1. tetragonal Mn2Ir9Rh intermetallic in No. 123, Au_Rh, 1 in 4: r2SCAN meta-GGA DOS within ~0.4 eV of E_F 0.998 states/eV per atom, spin polarization near E_F 29.56 %, net spin magnetic moment per cell 17.44 μB, largest single-site spin moment (m_max) 3.425 μB
2. hexagonal Mo2Ru3Ni intermetallic in No. 187, W_Mo, 25% W: HSE06 hybrid DFT DOS within ~0.4 eV of E_F 0.643 states/eV per atom, spin polarization near E_F -4.40 %
3. monoclinic As4Hf2Ni2Pt2Ti in No. 6, Co_Ni (9-fold site), 1 in 6: HSE06 hybrid DFT DOS within ~0.4 eV of E_F 0.189 states/eV per atom
4. rock-salt YTe in Fm-3m: optPBE-vdW DOS within ~0.4 eV of E_F 0.588 states/eV per atom, isotropic shear modulus μ (Hill approximation) 21.02 GPa, isotropic Young's modulus in the Voigt–Reuss–Hill (VRH) scheme 56.61 GPa, C11 149.7 GPa, C12 17.51 GPa, C44 7.24 GPa
5. Fe2B3 in P63/mmc, Ni substituting for Fe, 6.25% Ni: r2SCAN meta-GGA DOS within ~0.4 eV of E_F 0.349 states/eV per atom
6. orthorhombic tungsten titanium molybdenum silicide (W2TiMoSi4) in No. 25, Nb_W (site 3 of 4), 1 in 8: HSE06 hybrid DFT DOS within ~0.4 eV of E_F 0.329 states/eV per atom
7. WSTe in F-43m, Br substituting for S, 1 in 16: DFT-LDA (remark: doubtful: the cells may differ in a second way, such as a distortion that only some of them made, so their differences needn't come from the stated change) DOS within ~0.4 eV of E_F 0.644 states/eV per atom
8. tetragonal Ti2Ag intermetallic in No. 139, Cd_Ti, 5.56% Cd: r2SCAN meta-GGA DOS within ~0.4 eV of E_F 0.699 states/eV per atom